First-principles data

Within r2SCAN+rVV10, AgScY2 in #123 is found to have a formation energy per atom of -0.10 eV per atom.
The (001) surface of PdNi2Sn4 in C2/m (10.1 Å film) was studied in r2SCAN+SOC (remark: doubtful: it includes the strain energy of another functional's geometry), where its surface formation energy equals 1.02 J/m^2.